Computed values

Within transition-state theory on HSE06-D3(BJ)//r²SCAN+rVV10, the reaction Ru(PhEt)(Et-chd) → Ru(PhEt)* + Et-chd (with further changes of bonds; Ru(PhEt)(Et-chd) = (1-ethyl-1,4-cyclohexadiene)(ethylbenzene)ruthenium) on OH-functionalized 4H-SiC(0001) with one group on each top-layer Si atom (0.98 nm² slab cell, gas phase at 10 Pa) (remark: r2SCAN+rVV10 missed its lab check on sticking probabilities; a lower path may exist; crowded by its periodic images; from a constrained structure, not a true saddle; on the hexagonally stacked one of this polytype's two terraces; other bonds change too; with estimated vibrations) is found to have a log10 of the net turnover frequency in s⁻¹ at 150 °C, neglecting competing reactions of -23.3, a log10 of the net turnover frequency in s⁻¹ at 250 °C, neglecting competing reactions of -19.1, a log10 of the net turnover frequency in s⁻¹ at 350 °C, neglecting competing reactions of -16.2 and a log10 of the net turnover frequency in s⁻¹ at 450 °C, neglecting competing reactions of -14.1.
Within transition-state theory on r²SCAN+rVV10, the reaction [C4H7O]* + MoF6 → F* + [C4H7O]MoF5* at a full inhibitor layer of butanal (bound by butanal → C4H7O* + ½ H2; 4.0 per nm²) on clean W(110) (1.48 nm² slab cell, gas phase at 10 Pa) (remark: not checked against measurements; from a constrained structure, not a true saddle; the adsorbed precursor is ionized, so this holds only at about one per cell; the product can fall back, so it assumes a further step that takes 1 s; the top may be a constrained point on the way into the layer; with estimated vibrations) is found to have a log10 of the net turnover frequency in s⁻¹ at 250 °C, neglecting competing reactions of 4.2, a log10 of the net turnover frequency in s⁻¹ at 400 °C, neglecting competing reactions of 1.2 and a log10 of the net turnover frequency in s⁻¹ at 550 °C, neglecting competing reactions of -1.3.
The reaction O-H* + SiHCl3 → O-SiHCl2* + HCl on non-crystalline Al2O3 with 7.2 surface OH groups per square nanometer (1.11 nm² slab cell, gas phase at 10 Pa) was studied in transition-state theory on rev-vdW-DF2//r²SCAN+rVV10 (remark: this method missed its lab check on sticking probabilities; a lower path may exist; an adduct forms first, over the path's highest saddle; includes a surface proton's move; one patch of a glass that a learned potential made; other bonds change too; the slab has a lower form), where its log10 of the first-order rate constant for reaction of the adsorbed species, in s⁻¹, at 250 °C equals 11.4.
Within transition-state theory on r²SCAN+rVV10, the reaction AlCl3 → AlCl2* + Cl* at a full inhibitor layer of aniline (bound by aniline → C6H6N* + ½ H2; 5.4 per nm²) on clean Cu(111) (1.48 nm² slab cell, gas phase at 10 Pa) (remark: not checked against measurements; an inhibitor lifts off the surface, over an unknown barrier; from a constrained structure, not a true saddle; includes a rearrangement of the surface; the top may be a constrained point on the way into the layer; with estimated vibrations) is found to have an Arrhenius activation energy at 250 °C, relative to the adsorbed state of 0.89 eV, a log10 of the pre-exponential factor for the reaction from the adsorbed state in s⁻¹ at 250 °C of 13.5, a log10 of the first-order rate constant for reaction of the adsorbed species, in s⁻¹, at 250 °C of 4.9, a common logarithm of the rate coefficient for the reverse process (per second) at 250 °C of 5.5 and a log10 of forward reaction events per site per second at 250 °C, disregarding the reverse reaction of 0.2.
MoCl5 adsorbed on a full inhibitor layer of (dimethylamino)dimethyl(3,3,3-trifluoropropyl)silane (bound by SiMe2(C2H4CF3)(NMe2) + H* → SiC5H10F3* + C2H7N; 2.1 per nm²) on non-crystalline SiO2 with 4.1 surface OH groups per square nanometer (cell footprint 1.45 nm²) was studied in HSE06-D3(BJ)//r²SCAN+rVV10 (remark: not checked against measurements; one patch of a glass that a learned potential made; the slab has a lower form), where its energy of molecular adsorption, with negative values meaning bound equals -0.69 eV.
Within rev-vdW-DF2//r²SCAN+rVV10, ZrCl4 adsorbed on a full inhibitor layer of (dimethylamino)trimethylsilane (bound by SiMe3(NMe2) + H* → SiC3H9* + C2H7N; 2.5 per nm²), less one molecule per cell, on non-crystalline HfO2 with 6.7 surface OH groups per square nanometer (cell footprint 1.19 nm²) (remark: not checked against measurements; one patch of a glass that a learned potential made) is found to have an energy of molecular adsorption, with negative values meaning bound of -1.80 eV.
Tricarbonyl(trimethylenemethane)ruthenium adsorbed on a full inhibitor layer of 1,3-diisopropylimidazol-2-ylidene (bound by IiPr → C9H15N2* + ½ H2; 1.7 per nm²), less one molecule per cell, on bare TiN(100) (1.78 nm² cell) was studied in rev-vdW-DF2//r²SCAN+rVV10 (remark: not checked against measurements), where its energy of molecular adsorption, with negative values meaning bound equals -0.98 eV.
Tricarbonyl(trimethylenemethane)ruthenium adsorbed on a full inhibitor layer of 1-hexene (bound by BuCHCH2 → C6H11* + ½ H2; 4.4 per nm²), less one molecule per cell, on clean Ru(0001) (1.57 nm² slab cell, gas phase at 10 Pa) was studied in transition-state theory on rev-vdW-DF2//r²SCAN+rVV10 (remark: not checked against measurements; it binds more strongly between the inhibitors; rates may be too high at low temperature; with estimated vibrations), where its log10 of the equilibrium site occupancy (fraction of sites) by the intact molecule at 250 °C, neglecting reactions equals -7.3.
Within rev-vdW-DF2//r²SCAN+rVV10, HfCl4 adsorbed on a full inhibitor layer of 3-hexyne (bound by hexyne + H* → C6H11*; 2.7 per nm²), less one molecule per cell, on native oxide of tungsten, modeled as amorphous WO3 with 4.1 OH per nm² (cell footprint 1.46 nm²) (remark: not checked against measurements; one patch of a glass that a learned potential made; the adsorbed precursor has a lower state, perhaps behind a barrier) is found to have an energy of molecular adsorption, with negative values meaning bound of -0.73 eV.
Within transition-state theory on optB88-vdW//r²SCAN+rVV10, the reaction MoH(MeCp)(CO)(NO)* + H2 → MoH2(CO)(NO)* + MeCpH on Si(100)-(2×1), with one H on each dimer atom, carrying the product of Mo(MeCp)(CO)2(NO) → Mo(MeCp)(CO)(NO)* + CO (1.18 nm² slab cell, gas phase at 10 Pa) (remark: not checked against measurements; a lower path may exist; other bonds change too) is found to have a common logarithm of the rate coefficient for the reverse process (per second) at 250 °C of 12.5.
The reaction C8H18O3P* + H2O → OctPO3H2 + OH* at a full inhibitor layer of octylphosphonic acid (bound by OctPO3H2 + NH2* → PC8H18O3* + NH3; 4.3 per nm²) on a-Si3N4 surface bearing 4.3 NH2 groups and 4.3 NH groups per nm² (cell footprint 1.16 nm²) was studied in ωB97M-V//r²SCAN+rVV10 (remark: r2SCAN+rVV10 missed its lab check on layers' densities and losses; its edge-sharing tetrahedra may be unusually reactive; one patch of a glass that a learned potential made; the slab has a lower form), where its ETS − EIS, with the adsorbed state as initial state (IS) equals 1.36 eV, its transition-state energy referenced to the reactants at infinite separation equals 1.13 eV, its final-state energy with products adsorbed, relative to reactants at infinite separation equals 0.07 eV, its net reaction energy with reactants and products at infinite separation equals 2.17 eV and its desorption energy E_des of the gas-phase product equals 2.10 eV.
Within transition-state theory on rev-vdW-DF2//r²SCAN+rVV10 (no better than guessing on published processes), the initial uptake of (cyclopentadienyl)trimethoxohafnium with no inhibitor on clean Cu(111) compared with amorphous Al2O3 with an OH density of 7.2 nm⁻² (under 10 Pa of precursor) (remark: this method missed its lab check on sticking probabilities; first steps on ideal surfaces, not a film's selectivity; one patch of a glass that a learned potential made; the slab has a lower form; this approach missed its lab check on selectivity) is found to have a log10 of the ratio of the uptake rate on Cu(111) to that on Al2O3 at 150 °C of -7.6 and a log10 of the ratio of the uptake rate on Cu(111) to that on Al2O3 at 250 °C of -7.7.
Within r²SCAN+rVV10, the reaction RuO4 → RuO3* + O* (with further changes of bonds) on adsorbate-free (111) surface of CoSi2 whose outermost trilayer is Si-Co-Si (cell footprint 1.10 nm²) (remark: not checked against measurements; other bonds change too) is found to have a final-state energy with products adsorbed, relative to reactants at infinite separation of -8.02 eV.
Within transition-state theory on optB88-vdW//r²SCAN+rVV10, the reaction Ru(chd)(CO)2* + H2 → Ru(chd)(CO)(H2)* + CO on amorphous Ta2O5 at an OH density of 4.7 per nm² with adsorbed Ru(chd)(CO)2*, formed by loss of CO from Ru(chd)(CO)3 (1.27 nm² slab cell, gas phase at 10 Pa) (remark: not checked against measurements; one patch of a glass that a learned potential made; the ligand could probably leave far faster unaided; the precursor's own reaction is doubtful; the slab has a lower form; with estimated vibrations) is found to have a log10 of the first-order rate constant for reaction of the adsorbed species, in s⁻¹, at 250 °C of -4.6.
The reaction Ru(EtCp)2 → Ru(EtCp)* + EtCp* (Ru(EtCp)2 = bis(ethylcyclopentadienyl)ruthenium) on hydroxylated hexagonal La2O3(0001), with 10.0 OH per nm² (1.20 nm² cell) was studied in rev-vdW-DF2//r²SCAN+rVV10 (remark: not checked against measurements; the slab has a lower form; the surface has many forms, and lower ones may exist), where its reaction energy to the adsorbed products relative to the separated reactants (annealed surface) equals 1.42 eV.
The reaction [C4H9O3P]H* + MoCl5 → [C4H9O3P]MoCl4* + HCl at a full inhibitor layer of butylphosphonic acid (bound by BuPO3H2 → PC4H10O3* + ½ H2; 5.4 per nm²), less one molecule per cell, on clean Co(0001) (1.47 nm² slab cell, gas phase at 10 Pa) was studied in transition-state theory on rev-vdW-DF2//r²SCAN+rVV10 (remark: not checked against measurements; an upper limit; each molecule is taken to wait as the bound ion; from a constrained structure, not a true saddle; the adsorbed precursor is ionized, so this holds only at about one per cell; the top may be a constrained point on the way into the layer; with estimated vibrations), where its Arrhenius activation energy at 400 °C, relative to the adsorbed state equals 1.63 eV and its log10 of the first-order rate constant for reaction of the adsorbed species, in s⁻¹, at 400 °C equals 0.3.
The reaction BuPO3H2* → BuPO3H2 at a full inhibitor layer of butylphosphonic acid (bound by BuPO3H2 + OH* → PC4H10O3* + H2O; 3.4 per nm²) on amorphous MoO3 with 4.1 OH per nm² (a model of molybdenum's native oxide) (1.46 nm² cell) was studied in optB88-vdW//r²SCAN+rVV10 (remark: r2SCAN+rVV10 missed its lab check on layers' densities and losses; from a constrained structure, not a true saddle; one patch of a glass that a learned potential made), where its activation energy equals 1.27 eV.
The reaction [C4H9S]* + Hf(NMe2)4 → NMe2* + [C4H9S]Hf(NMe2)3 (Hf(NMe2)4 = tetrakis(dimethylamido)hafnium) at a full inhibitor layer of butanethiol (bound by BuSH → C4H9S* + H*; 5.1 per nm²), less one molecule per cell, on bare TiSi2(001) in the C54 phase (1.57 nm² slab cell, gas phase at 10 Pa) was studied in transition-state theory on rev-vdW-DF2//r²SCAN+rVV10 (remark: not checked against measurements; from a constrained structure, not a true saddle; the slab has a lower form; the true top may be higher; with estimated vibrations), where its log10 of the net turnover frequency in s⁻¹ at 150 °C, neglecting competing reactions equals -28.1, its log10 of the net turnover frequency in s⁻¹ at 250 °C, neglecting competing reactions equals -24.1 and its log10 of the net turnover frequency in s⁻¹ at 350 °C, neglecting competing reactions equals -21.4.
The reaction MoO2Cl2 → MoO2Cl* + Cl* at a full inhibitor layer of butanethiol (bound by BuSH → C4H9S* + ½ H2; 5.7 per nm²), less one molecule per cell, on clean Ir(111) (1.59 nm² slab cell, gas phase at 10 Pa) was studied in transition-state theory on r²SCAN+rVV10 (remark: not checked against measurements; from a constrained structure, not a true saddle; the top may be a constrained point on the way into the layer; with estimated vibrations), where its common logarithm of the rate coefficient for the reverse process (per second) at 400 °C equals 1.2.
The reaction O-H* + Mo(NMe2)4 → O-Mo(NMe2)3* + HNMe2 (Mo(NMe2)4 = tetrakis(dimethylamido)molybdenum) on disordered RuO2 layer on Ru(0001), with 3.8 OH per nm² (a model of ruthenium's native oxide) (cell footprint 1.57 nm²) was studied in r²SCAN+rVV10 (remark: this method missed its lab check on barriers; a lower path may exist; includes a change of the surface's moments; includes a rearrangement of the surface; one patch of a glass that a learned potential made), where its ETS − EIS, with the adsorbed state as initial state (IS) equals 0.15 eV.
The reaction HfCl4 → HfCl4* (between the inhibitors) at a full inhibitor layer of 3-hexyne (bound by hexyne + H* → C6H11*; 2.8 per nm²) on Cu2O(100) with 5.6 bridging OH per nm² (a model of copper's native oxide) (1.43 nm² cell) was studied in rev-vdW-DF2//r²SCAN+rVV10 (remark: not checked against measurements; a lower path may exist; the top may be a constrained point on the way into the layer), where its transition-state energy referenced to the reactants at infinite separation equals 0.11 eV and its ETS − EIS, with the adsorbed state as initial state (IS) equals 0.94 eV.